Within RPBE//rev-vdW-DF2, Rh(C2H4)2* on Rh(211) (remark: the same calculation in rev-vdW-DF2 missed its lab check; a pose with a barely broken bond is lower; some starts fell apart, so it may be short-lived) is found to have a formation energy relative to Rh(s), CH4(g) and H2(g) of 3.82 eV.

Within r²SCAN+rVV10, polar orthorhombic (Pca2_1) ZrO2, Sc on 6.25% of cation sites, compensating O vacancies on 1.56% of O sites, uncompensated O vacancies on 3.12% of O sites (0 GPa, Zr30Sc2O61 quasirandom supercell, single configuration) is found to have a ⟨Z*⟩ of Sc of 4.08 e, a ⟨Z*⟩ of Zr of 5.25 e and a ⟨Z*⟩ of O of -2.71 e.